rev-vdW-DF2 run on reaction Ru(EtCp)(dmpd)* → Ru(cyclo[C(CHCH3)CHCHCHCH])(dmpd)* + H* on Ru(10-11), dmpd: 2,4-dimethylpentadienyl (remark: this method missed its lab check) finished: reaction barrier measured from the adsorbed reactant = 0.34 eV, energy of the activated complex relative to the reactant in the gas phase = -1.46 eV